compound  symmetry  case  functional  remark  surface energy [J/m²]
In3Se2S2(110) surface  C2/m  14.8 Å thick film  DFT-HSE06  doubtful: it includes the strain energy of another functional's geometry  0.2
FrLi2As(010) surface  Pmmn  14.1 Å thick film  DFT-PBEsol  -  0.4
CaRhN  P4/mmm  (110) surface, 5.0 Å film  BLYP  doubtful: it includes the strain energy of another functional's geometry  0.6
CdInAsS  R3m  (11-20) surface, 8.5 Å film  DFT (LDA)  doubtful: it includes the strain energy of another functional's geometry  0.5
WPt4Cu3(100) surface  I4/mmm  9.7 Å thick film  DFT-PBEsol  -  2.4
ScMnGe  P4/nmm  (001) surface, 13.4 Å film  DFT (LDA)  doubtful: it includes the strain energy of another functional's geometry  1.1
Zr5In3(110) surface  Fmmm  10.2 Å thick film  PET-OMAD-S (machine-learned potential)  -  1.4
CdZn3S4  Cm  (010) surface, 9.6 Å film  DFT-PBEsol  -  0.4
IrCoGe4(101) surface  P4/mmm  10.0 Å thick film  DFT-PBEsol  doubtful: the cells may differ in a second way, such as a distortion that only some of them made, so their differences needn't come from the stated change  1.0
MoCoNi(11-20) surface  P3m1  5.2 Å thick film  MACE-MPA-0 (machine-learned potential)  -  2.3
K2NbCl6(0001) surface  P-3m1  11.3 Å thick film  DFT-PBEsol  -  0.0
Pb3S2Se(010) surface  C2/c  12.7 Å thick film  optB86b-vdW  doubtful: it includes the strain energy of another functional's geometry  0.5
NiCu3(11-20) surface  P-6m2  3.7 Å thick film  DFT (LDA)  doubtful: it includes the strain energy of another functional's geometry  2.8
ZrRh5Al4(110) surface  P4/mmm  8.4 Å thick film  vdW-DF3-opt1  doubtful: it includes the strain energy of another functional's geometry  2.2
Ag4Al3(100) surface  Immm  6.1 Å thick film  HSE03  doubtful: it includes the strain energy of another functional's geometry  1.0
MgZrO3(11-20) surface  R-3  8.0 Å thick film  rigid-ion Morse (force field)  -  2.1
LiCaBi  Pnma  (100) surface, 11.5 Å film  DFT-PBEsol  -  0.9
La2PdCu(010) surface  Amm2  5.9 Å thick film  PET-OMat-S (machine-learned potential)  -  0.9
La6PtZn5  Cmmm  (100) surface, 7.8 Å film  SevenNet-0 (machine-learned potential)  -  0.6
Cu2CdGeS3Te(010) surface  Cm  11.9 Å thick film  DFT-r2SCAN  -  0.5
Pd4Ag5(001) surface  I4/mmm  7.9 Å thick film  DFT-HSE06  doubtful: it includes the strain energy of another functional's geometry  1.2
SrCuMnTe3(001) surface  P21/m  9.0 Å thick film  r2SCAN+rVV10  doubtful: it includes the strain energy of another functional's geometry  0.4
SrV3O8(100) surface  C2/m  4.3 Å thick film  DFT-HSE06  doubtful: it includes the strain energy of another functional's geometry  1.6
YPt2Si(100) surface  Pnma  10.9 Å thick film  r2SCAN+SOC  -  1.9
KPF6(11-20) surface  R-3  11.0 Å thick film  DFT-HSE06  doubtful  0.1
Co3Ni(111) surface  Pm-3m  8.0 Å thick film  DFT-HSE06  doubtful: it includes the strain energy of another functional's geometry  1.6
LaAg2Sn(10-10) surface  P63/mmc  12.4 Å thick film  optB88-vdW  doubtful: it includes the strain energy of another functional's geometry  1.0
NbMoO4(100) surface  I-4m2  7.9 Å thick film  PET-OMAD-S (machine-learned potential)  -  1.2
SrAu2Ga2Sn  P-3m1  (11-20) surface, 9.0 Å film  r2SCAN+SOC  doubtful: it includes the strain energy of another functional's geometry  0.6
LiI  Fm-3m  (110) surface, 4.2 Å film  PET-MAD-S 1.6 (machine-learned potential)  -  0.2
SrPtIn  P213  (001) surface, 7.0 Å film  HISS  doubtful: it includes the strain energy of another functional's geometry  0.8
LaRuIn4(001) surface  Pmma  14.8 Å thick film  DFT-HSE06  doubtful: it includes the strain energy of another functional's geometry  1.0